Computed values

DFT-r2SCAN predicts that Ag2Au5Zn2In in P4/mbm has an interband ε2 (3 eV) of 4.6 and an interband ε2 (5 eV) of 4.2.
DFT-r2SCAN gives Ta2Nb2Ru in I4/mmm a formation energy of -0.25 eV/atom.
DFT-r2SCAN gives VMn2Co5 in I4/mmm a mean interband ε2 from 800 to 2500 nm of 36.
DFT-r2SCAN gives W3NiB3 in Cmcm a unscreened plasma energy of free electrons of 4.22 eV, a least unscreened plasma energy over polarisations of 3.90 eV, a sunlight absorbed by an opaque piece of 41 %, a daylight through a 10 nm film of 18 %, a width of hyperbolic range of 0.00 eV and a mean interband ε2 from 800 to 2500 nm of 44.
r²SCAN+U gives Ba2MnTaO6 in I4/mmm a largest spin moment within a sphere of 3.34 μB.
DFT-r2SCAN predicts that ordered Hf0.5Ti0.5IrSb in Pm has a mean Bader basin volume (Hf) of 14.0 Å³, a mean Bader basin volume (Ti) of 10.9 Å³, a mean Bader basin volume (Ir) of 24.8 Å³ and a mean Bader basin volume (Sb) of 22.9 Å³.
DFT-r2SCAN gives Ag3InGa3 in P63/mmc a mean Bader basin volume (Ag) of 19.7 Å³, a mean Bader basin volume (In) of 21.3 Å³ and a mean Bader basin volume (Ga) of 18.9 Å³.
DFT-r2SCAN predicts that CaZrTi2O7 in P-1 has a hole mass (at 7° from [011]) of 4.5 m_e, a hole mass (at 14° from the normal to the bc plane) of 6.0 m_e and a hole mass (at 23° from [01−1]) of 7.7 m_e.
DFT-r2SCAN predicts that CaRh5P2 in Immm has a mean Bader basin volume (Ca) of 12.8 Å³, a mean Bader basin volume (Rh) of 16.6 Å³ and a mean Bader basin volume (P) of 13.3 Å³.
r²SCAN+rVV10 shifted to the HSE06 gap gives Na2Bi2PaSe6 in C2/m a theoretical onset above band gap of 0.17 eV, an onset of direct absorption at 10 per μm of 4.03 eV, a direct absorption at 589 nm of 0.00 per μm and an efficiency of an ideal solar cell 0.5 μm thick by direct absorption of 9.7 %.
r²SCAN+rVV10 gives Na2YAcSe4 in P2/m a formation energy of -1.97 eV/atom.
DFT-r2SCAN gives YZr2Ga9 in P4/mmm a colour CIELAB (L*) of 82, a colour CIELAB (a*) of 0.00, a colour CIELAB (b*) of -2 and a colour CIELAB (C*) of 2.
DFT-r2SCAN predicts that CoZn6 in Fm-3m has a formation energy of -0.01 eV/atom.
DFT-r2SCAN predicts that WO3 in Pm has an electron density of states mass of 8.2 m_e, an effective density of conduction states at 300 K of 5.9e+20 per cm³, a distance to the next conduction band of 0.07 eV, a hole mass of 5.0 m_e, a hole density of states mass of 8.6 m_e and an effective density of valence states at 300 K of 6.3e+20 per cm³.
r²SCAN+U shifted to the HSE06 gap predicts that Ca2CrTaO6 in C2/m has a refractive index at 589 nm (nearly perpendicular to the ac plane) of 2.11, a refractive index at 589 nm (nearly perpendicular to the bc plane) of 2.11 and a refractive index at 589 nm (at 10° from c) of 2.13.
DFT-r2SCAN gives Co4Ni15Ga in P4/mmm a resistivity times mean free path along worst axis of 14.2 ×10⁻¹⁶ Ω m² and a spin polarisation of current of 61 %.
DFT-r2SCAN predicts that Ca2Pd3CuGe4 in P-4m2 has a formation energy of -0.60 eV/atom.
DFT-r2SCAN gives CaHfCu2 in P4/mmm an interband ε2 (3 eV) of 7.9 and an interband ε2 (5 eV) of 8.3.
DFT-r2SCAN predicts that Sr2Cu3AlGe4 in P-4m2 has an elastic constant (C11) of 129 GPa, an elastic constant (C12) of 38.2 GPa, an elastic constant (C13) of 61.6 GPa, an elastic constant (C33) of 124 GPa, an elastic constant (C44) of 52.3 GPa and an elastic constant (C66) of 43.2 GPa.
r²SCAN+U predicts that MgFeF4 in P-1 has a log moment slope with log volume of 0.03 and a hydrostatic bulk modulus of 57.3 GPa.
DFT-HSE06 predicts that AlTi2O5 in Cmcm has a theoretical band gap of 0.53 eV.
DFT-r2SCAN gives HfFe6Ge6 in P6/mmm an electrons per atom (filled shells, Ge 4p) of 3.0 and a band centre from the Fermi level (filled shells, Ge 4p) of -4.20 eV.
DFT-r2SCAN predicts that Mg3Zn2In in P4/mmm has a mean Bader charge (Mg) of 1.51 e, a mean Bader charge (Zn) of -1.66 e and a mean Bader charge (In) of -1.22 e.
DFT-r2SCAN predicts that RbK2GdV2O8 in P-3m1 has a mean Bader basin volume (Rb) of 26.6 Å³, a mean Bader basin volume (K) of 19.3 Å³, a mean Bader basin volume (Gd) of 14.5 Å³, a mean Bader basin volume (V) of 7.6 Å³ and a mean Bader basin volume (O) of 17.8 Å³.